Formula  Case  Functional  Mean Y-N bond length [Å]  Shortest intermolecular H-H contact [Å]  Shortest intermolecular C-H contact [Å]  Shortest intermolecular C-C contact [Å]
solid Y(iPr-guan)3  crystalline molecular solid, P1̄ symmetry, primitive-cell Z = 2  rev-vdW-DF2  2.382  2.18  2.77  3.50